We ran PBE0-D3(BJ)/SMD//B3LYP-D4 on the aqueous cleavage of the Si-O bond of the silicon oxynitride cluster model Si(NH2)(OH)2-OSiH3 by two HF (microsolvated by 3 additional H2O, c(preassociated etchant) = 1 mol/L, associative path) (remark: this method missed its lab check) and found that its G(reactant complex) − G(separated reactants) at 25 °C is -11.6 kJ mol⁻¹, its G_rel of the 1st TS (Si–F formation with 2-fold H transfer, 25 °C, separated reactants as reference) is 12.2 kJ mol⁻¹, its relative Gibbs energy of intermediate 1 (adduct, 25 °C, separated reactants = 0) is -39.1 kJ mol⁻¹, its relative Gibbs energy of TS2 at 25 °C (forming Si–F bond, 3 H transfers, separated reactants = 0) is 9.9 kJ mol⁻¹, its Gibbs free energy of the second intermediate (adduct) relative to the separated reactants at 25 °C is -33.0 kJ mol⁻¹ and its G_rel of the 3rd TS (3 H transfers, T = 25 °C, separated reactants as reference) is -13.4 kJ mol⁻¹.
We ran rev-vdW-DF2 on an ordered monolayer of the thiol C10H5F17S (R-SH → RS* + H*, R = 1H,1H,2H,2H-perfluorodecyl, H* on a surface anion) on bare (001)-oriented monoclinic ZrO2 surface (areal density 2.48 nm⁻², 2-molecule supercell) (remark: this kind of calculation missed its lab check; such changes were mostly too negative; the surface may rebuild to a lower form; includes a rearrangement of the surface) and found that its ΔWF upon coating (vacuum-level offset, band bending not included) is 0.36 eV.
We ran r²SCAN+rVV10 on an N atom (in C6H16NSi; bonded to 2 C and Si, and to Ga of the surface) of reacted SiH3(NiPr2) (split into C6H16NSi (on Ga and O) and H (on Ga)) on clean β-Ga2O3(010) slab (coverage = 0.73/nm2) (remark: the surface is metastable, as it has a lower form; other products may be lower) and found that its d_min(N–C) is 1.51 Å, its d_max(N–C) is 1.52 Å, its internuclear distance of the nitrogen-silicon bond is 2.07 Å, its r(N_ads–Ga_surf) is 2.00 Å and its height z (z = 0 at the top heavy atom of the adsorbate-free surface) is 1.8 Å.
We ran r2SCAN meta-GGA on a Ge dangling bond backed by two Si and one Ge near the interface of SiO2 on relaxed Si0.5Ge0.5(001) (0.6 angstroms inside the Si0.5Ge0.5 from interface 2) (remark: one site in one model; the same calculation in HSE06 failed its lab check on Si and SiC) and found that its Fermi level position above the Si0.5Ge0.5 VBM where the stable charge state changes between 0 and -1 is 0.26 eV.
We ran r²SCAN+rVV10 on carbon replacing aluminum (CAl) in ordered AlSb0.5As0.5 (P-4m2) (atomically ordered alloy) and found that its dNN(C–As) at q = +1 is 2.13 Å, its displacement of C from the lattice site in charge state +1 is 0.04 Å, its dNN(C–As) at q = 0 is 2.19 Å, its displacement of C from the lattice site in charge state 0 is 0.04 Å, its dNN(C–As) at q = -1 is 2.27 Å and its displacement of C from the lattice site in charge state -1 is 0.02 Å.
We ran r2SCAN meta-GGA on Ta substituting for Cu at the Σ5 (310)[001] symmetric tilt grain boundary in θ-CuAl2 (one solute atom per 0.91 nm²) (remark: not checked against measurements; a lower, rearranged form isn't counted) and found that its min E_seg vs. substitutional solute in bulk CuAl2 (E_seg < 0: segregation favored) is -0.64 eV.
We ran r²SCAN on r²SCAN+rVV10 geometries on the reaction Si-O + HF → Si-F + H-O of one molecule with one Si-O bond in Y2Si2O7 in non-crystalline form (one site chosen for a low-lying TS, bond length 1.61 Å, attacked Si neighbors: 4 O, leaving O neighbors: 1 Si + 2 Y, angles to the bond: 88°, 141°) (remark: the same calculation in r2SCAN+rVV10 missed its lab check on reaction energies; a learned potential made the glass; other bonds change too; the search is unsure in glasses with a metal; the molecule splits at another bond first; the attacked bond doesn't fully break) and found that its overall reaction energy from the free gas molecule and guest-free glass to the product (negative if downhill) is -0.30 eV.
When a Ga atom (bonded to 3 N at 1.96 to 2.00 Å; 1.9 Å from the defect's centre; 0.9 Å into the Al0.25Ga0.75N from the interface at the N face (000-1) of GaN) at an N vacancy (charge 0; spin moment 1 μB; 1.6 Å into the Al0.25Ga0.75N from the interface at the N face (000-1) of GaN) in a stack of Al0.25Ga0.75N grown pseudomorphically on GaN(0001) is calculated with PBEsol ΔSCF on HSE06 geometries (remark: atoms' shifts narrowly missed their lab check; one small model of the interface; the alloy is an ordered stand-in; the mean of any spin-split line; includes this model's interface dipole), the shift in the gallium 2p core-electron binding energy from its mean inside the pristine GaN is -0.26 eV.
When La on Zr's site next to Sr on Hf's site in HfZrO4 (Pc) (polar orthorhombic phase, Hf and Zr in alternate (001) planes, charge 0, spin 1/2, about C1 symmetry, nucleus: Zr with 8 O at 2.03 to 2.59 Å, 2.2 Å from the atom with the most spin) is calculated with HSE06 hybrid DFT (remark: the defect's images may have set the spin's place; the isotropic part is numerically unsure by about 3 MHz; the isotropic part lacks core polarization), the isotropic ⁹¹Zr HFCC is 12.7 MHz.
We ran r²SCAN on r²SCAN+rVV10 geometries on a surface Si atom (bonded to 3 Ge, and to Al of the adsorbate; level with the adsorbate-free surface's top heavy atom) beside the adsorbed product of the step Si-H* + AlMe3 → Si-AlMe2* + CH4 on Si0.5Ge0.5(100)-(2×1), with one H on each dimer atom (coverage 0.82 per nm²) (remark: one random arrangement of the alloy; the product may have lower forms) and found that its Si Bader charge (ground state) is -0.27 e and its q_Bader(Si) with the core hole (hole charge included) is -0.94 e.
When the reaction AlH(CH3)2* → Al(CH3)2* + H* on Al/Ir-terminated IrAl(110) precovered with 9.8 F per nm² (1.02 nm² cell) is calculated with RPBE//rev-vdW-DF2 (remark: the surface itself rearranges; the layer rearranges into a higher form than its reference, and a lower one may exist; an adsorbed state may be short-lived; it may split as it lands; the layer has a lower arrangement that the search missed; the saddle has no imaginary mode on a rigid slab; the search may have missed a lower arrangement of the layer; may include a further rebuilding of the surface), the reaction barrier measured from the adsorbed reactant is 0.32 eV.
We ran r²SCAN on PBEsol geometries on substitutional Al on the Zr site at a prismatic ⟨a⟩ edge dislocation in Zr (P6_3/mmc) (b = 1/3⟨11-20⟩, ξ ∥ [0001], gliding on (1-100), periodic images of the defect 10.2 Å apart along the line) (remark: this method missed its lab check in other metals) and found that its binding energy to the dislocation (positive = attractive) is 0.39 eV.